First-principles data

Br-loss step SiBrCl* → SiCl* + Br* on the ScSi(010) slab (Sc/Si-terminated, bulk cell edges c < a < b) by rev-vdW-DF2 (remark: the saddle is mainly another motion than the bond's breaking) → breaking Si-Br bond distance at the TS 2.77 Å, imaginary frequency of the transition state (magnitude, rigid slab) 12 cm⁻¹, Bader charge on the adsorbate in the transition state (net) -1.48 e, ZPE difference between transition state and initial state 0.00 eV